First-principles data

The point defect Nᵢ in zincblende Ge₀.₅Si₀.₅ (ordered structure, +1 charge state) was studied in DFT-HSE06 (remark: rough, as its electronic state depends on the k-points), where its minimum principal value of the onsite force-constant tensor Φii of the nitrogen atom equals 3.1 eV/Å², its on-site force constant of N along the intermediate principal axis equals 23.6 eV/Å² and its on-site force constant of N along the stiffest direction equals 31.4 eV/Å².